Computed values

Formula; Symmetry; Case; Theory; Remark; Result
Sc7P3; P63mc; -; LDA; doubtful: it includes the strain energy of another functional's geometry; formation energy -1.0 eV per atom
HfSe8Ti2Zr; -; nanosheet, uniaxial strain of +0.5% in the sheet plane, transverse to the shortest primitive vector; LDA; -; calculated band gap 0.0 eV
Cu6NiZn; P4/mmm, tetragonal; -1.5% (001) biaxial strain; GGA-PBEsol; -; "density of states within about 0.2 eV of the Fermi level 0.368 states/eV per atom; energy relative to the unstrained cell 2.754 meV/atom; mean in-plane stress, positive in tension -2.634 GPa"
Pd2Sc2Sn; P4/mbm, tetragonal; -; r²SCAN; -; formation energy -0.9 eV per atom